DFT results

At the LAK on r2SCAN geometries level, an In atom (neighbours O at 2.06, 2.12, 2.14 and 2.16 Å; nearest metal Zn at 2.89 Å; 1.74 Å from the defect) with the most spin in its sphere at an O vacancy (charge +1; the missing O was bonded to 1 In, 1 Ga and 1 Zn; nearest metals In at 1.7 Å, Zn at 1.9 Å, Ga at 2.7 Å, Zn at 2.9 Å and Zn at 3.6 Å) in InGaZnO₄ (amorphous, low density, 4.75 g/cm³) (remark: not checked against measurements; a learned potential made the glass; the isotropic part lacks core polarization; this form is never the stable one in HSE06) shows an isotropic hyperfine constant A_iso of ¹¹⁵In of 2044 MHz, a ¹¹⁵In A-tensor principal value (smallest by absolute value) of 1960 MHz, a principal ¹¹⁵In hyperfine coupling constant of intermediate magnitude of 1968 MHz and a principal hyperfine parameter A_ii of ¹¹⁵In (largest in magnitude) of 2204 MHz.
At the scalar-relativistic r2SCAN level, a pair of neutral Zr and Au atoms in vacuum (lowest potential curve found, separated-atom asymptote set to zero) (remark: not checked against measurements) shows a potential energy of interaction with the atoms 0.35 Å apart of 10626.9 eV, a potential energy of interaction with the atoms 0.4 Å apart of 7313.9 eV, a potential energy of interaction with the atoms 0.45 Å apart of 5117.3 eV, a potential energy of interaction with the atoms 0.5 Å apart of 3631.3 eV, a potential energy of interaction with the atoms 0.6 Å apart of 1968.6 eV and a potential energy of interaction with the atoms 0.7 Å apart of 1145.8 eV.
At the HSE06 level, an interstitial oxygen atom in wurtzite GaN [P6₃mc] (minimum-energy configuration at every charge state) (remark: not checked against measurements) shows a relaxation volume ΔV_rel of the 0 charge state of 10.5 Å^3, a biaxial strain coefficient of the formation energy, (001) plane, tensile strain positive, charge state q = 0 of -112 meV/%, a strain derivative of the defect formation energy for uniaxial stress along [100] (tensile strain positive), charge state 0, minimum over defect orientations of -57 meV/% and a maximum ∂E_form/∂ε over orientations, uniaxial tension along [100] with lateral relaxation, charge state 0 of -1 meV/%.
According to rev-vdW-DF2//r2SCAN+rVV10, a full inhibitor layer of chlorotrimethylsilane (bound by SiMe3Cl + H* → SiC3H9* + HCl) on non-crystalline SiO₂ with 4.1 surface OH groups per square nanometer (2.8 molecules per nm² in a 1.45 nm² surface cell) (remark: r2SCAN+rVV10 missed its lab check on layers' densities and losses; one patch of a glass that a learned potential made; the slab has a lower form; this layer may not form) has an average reaction energy per molecule of -0.14 eV and a reaction energy for reinstating the most weakly bound molecule in the layer of 0.13 eV.
According to r2SCAN, InAs (F-43m) with 6.25% of the As atoms replaced by S (1.1×10²¹ cm⁻³) (periodic doping with neutral atoms, cell held at the pristine r2SCAN+rVV10 size and shape) (remark: the same calculation in HSE06 missed its lab check) has a SOC-induced change in the optical effective mass (undoped host, rigid-band approximation, same electron concentration) of 0.0 %.
At the PBEsol on HSE06 geometries level, C on Si's site next to a vacancy of Si in 4H-SiC [P63mc] (4H polytype, charge -2, spin 1, on the hexagonal site of Si and the quasi-cubic site of Si, about C1 symmetry, nucleus: Si with 4 C at 1.87 to 1.91 Å, 1.89 Å from the atom with the most spin, mean of 2 alike) (remark: the isotropic part lacks core polarization) shows a Si-29 contact hyperfine constant of 13.7 MHz and an anisotropic part b of the silicon-29 hyperfine interaction (where A∥ = a + 2b) of 0.29 MHz.
At the r2SCAN on r2SCAN+rVV10 geometries level, wurtzite Al₀.₇₅₀In₀.₂₅₀N, 180° domain wall, (101̄0) wall plane (IDB* (zigzag) domain wall, one random supercell of 216 sites, no configurational averaging) (remark: not checked against measurements) shows a domain wall formation energy (DWE) of 229 mJ/m² and an average domain wall migration barrier per unit area for a one-step advance of a flat wall of 554 mJ/m².
At the r2SCAN+rVV10 level, the reaction Hf(NO3)4 → Hf(NO3)3* + NO3* on non-crystalline Al₂O₃ with 7.2 surface OH groups per square nanometer (slab cell with a surface area of 1.11 nm²) (remark: not checked against measurements; one patch of a glass that a learned potential made; other bonds change too; the slab has a lower form) shows a reaction energy to the adsorbed products relative to the separated reactants (annealed surface) of -1.85 eV.